Compound; Symmetry; System; Theory; Remark; Result
In2AlPSb2; No. 22; -; PET-OMAD-S (machine-learned potential); without LO-TO splitting; top optical phonon 259 cm-1
Mg2Zn2SSe3; R3m; -; HSE06; -; computed band gap 2.74 eV
W3Mo4; No. 42; -; MACE-MPA-0 (machine-learned potential); -; "shear modulus (Hill average) 131.2 GPa; Young's modulus (Hill average) 348.4 GPa; Poisson's ratio (Hill average) 0.327; longitudinal speed of sound in a polycrystal 6.035 km/s; transverse speed of sound in a polycrystal 3.059 km/s; elastic Debye temperature 406.7 K"
Ba2CdS3; No. 62; +1.8% shear strain between [100] and [001]; rev-vdW-DF2; -; computed smallest direct gap 1.959 eV
ZnTi2Te4; No. 12; -; HSEsol+SOC; -; density of states within about 0.2 eV of the Fermi level 0.547 states/eV per atom
NbGe2 (niobium digermanide); No. 62; -; PBEsol; -; elastic Debye temperature 436.1 K
CrPt7; No. 139; -1.5% uniaxial strain along [001]; SevenNet-l3i5 (machine-learned potential); -; volume 15.4 Å³/atom
BaVO3; No. 221; -; PBEsol+DMFT; -; "largest lasting moment of a d shell in the paramagnet 0.470 μB; largest instantaneous moment of a d shell 1.596 μB; mass enhancement of the quasiparticles 1.700"